DFT results

Heusler MnCo2Si(110) slab (space group Fm-3m), film 5.9 angstroms in thickness / DFT-PBE / density of states N(E) averaged over approximately E_F ± 0.2 eV: 0.832 states/eV per atom / near-E_F spin polarization: 9.78 % / largest local spin magnetic moment μ_spin: 3.515 μ_B